crystal; symmetry; case; method; remark; result
cubic Ga3In2Y3O12; Ia-3d; -; r²SCAN; -; calculated Kane energy at the minimum direct band gap 0.00 eV
Sc6TeO12; R-3; -; r²SCAN; -; "BTE-calculated LTC along the a axis at 300 K using r2SCAN 7.24 W/m-K; component of the lattice thermal conductivity tensor along b at 300 K (DFT-r2SCAN, BTE) 7.24 W/m-K; lattice thermal conductivity along [001] at 300 K obtained by solving the BTE with r2SCAN force constants 9.27 W/m-K; Λ_50 at 300 K (phonon BTE, r2SCAN) 57.9 nm; κ_L (avg., isotopically pure, 300 K, r2SCAN-BTE) 7.94 W/m-K; relative weight of four-phonon processes in the scattering of heat-conducting phonons at 300 K (r2SCAN Boltzmann transport) 10.0 %"
monoclinic Ho3Ca2Se6; C2/m; -; r2SCAN+rVV10; -; "plasma energy (minimum over polarisation directions) 2.66 eV; ratio of the two largest principal plasma energies (smaller/larger) 0.99; solar-weighted absorptance of a planar surface 73 %; visible light transmittance of a film 10 nm thick 91 %; plasmonic figure of merit −ε′/ε″ at 633 nm 0.00; R(633 nm) 13 %"
tetragonal Ca5Si2Sb; I4/mcm; -; r²SCAN; the magnetic order is undecided; net magnetic moment μ 0.12 μB/atom
hexagonal Nb2Zr3Ge3; P63/mcm; (0001) slab; r²SCAN; -; surface energy 1.98 J/m²
Mg4ZnSe5; P21; (20-1) surface; r²SCAN; -; surface energy 0.47 J/m²
Mg3Ga2S6; R3; temperature: 600; r²SCAN; -; "max. principal κ_L (600 K, BTE, r2SCAN) 2.96 W/m-K; κ_L (avg., isotopically pure, 600 K, r2SCAN-BTE) 2.96 W/m-K; relative weight of four-phonon processes in the scattering of heat-conducting phonons at 600 K (r2SCAN Boltzmann transport) 14.1 %; Λ_50 at 600 K (phonon BTE, r2SCAN) 40.8 nm; BTE-calculated LTC along the a axis at 600 K using r2SCAN 2.96 W/m-K; component of the lattice thermal conductivity tensor along b at 600 K (DFT-r2SCAN, BTE) 2.96 W/m-K"
hexagonal GaNi3Nb2; P63/mmc; -; r²SCAN; -; "shear elastic modulus 94 GPa; Young's modulus E 244 GPa"
tetragonal Bi2Ba2KO7; I4mm; -; r2SCAN+rVV10; -; "shear elastic modulus 51 GPa; Young's modulus E 131 GPa"
NaGdTiO4; Pbcm; -; r2SCAN+U; -; "theoretical density 5.47 g/cm3; energy relative to the most stable decomposition products 15 meV/atom"
cubic MgSi23; Pm-3n; -; r²SCAN; -; bulk elastic modulus 81 GPa
tetragonal ZnBeSi2As4; I-4; -; a model fitted to full electron-phonon transport (PBEsol, on bands fitted to HSE06's, with spin-orbit coupling); -; maximum n-type power factor (direction-averaged, from a model fitted to full matrix elements) 46 μW/(cm K²)